Calculated properties

| compound | symmetry | method | result |
|---|---|---|---|
| hexagonal barium chloride | - | HSE | calculated bandgap energy 5.84 eV |
| monoclinic tin tungstate | C2/c | r²SCAN | D_calc 6.82 g cm⁻³; energy above the lowest-energy combination of other phases 74 meV atom⁻¹; atomization energy per atom 5.71 eV per atom |
| orthorhombic VO4Cl | Cmc2_1 | r2SCAN+rVV10 | lowest optical phonon frequency -59 1/cm; highest Γ-point phonon frequency including LO–TO splitting 1071 1/cm |
| hexagonal IrAc3 | P-6m2 | r²SCAN | average volume per atom 38.8 Å^3/atom |
| orthorhombic Li2B2S5 | Cmcm | r2SCAN with independent particles and HSE06's gap | ε∞ (IPA) 4.19; Abbe value 18.0; polarization anisotropy of the absorption onset 0.03 eV; abs. coeff. (589 nm) 0.00 per μm |
| orthorhombic CdCa2As2 | Cmc2_1 | r²SCAN | magnetic moment per atom 0.00 μ_B/atom |
| rhombohedral ordered In0.5Ga0.5S | R3m | r2SCAN+rVV10 with independent particles and r2SCAN+rVV10's gap | ε∞ (IPA) 6.96; polarization anisotropy of the absorption onset 1.12 eV |
| orthorhombic CrTlO3 | Pnma | r2SCAN+U | electron density-of-states effective mass 0.37 m_0; minimum CB to CB+1 separation ΔE_min around the CBM 1.80 eV; electron effective mass in the lightest direction 0.35 m_0; electron effective mass in the heaviest direction 0.39 m_0; splitting between the lowest and next conduction bands at the conduction band minimum 1.92 eV; hole DOS mass 3.14 m_0 |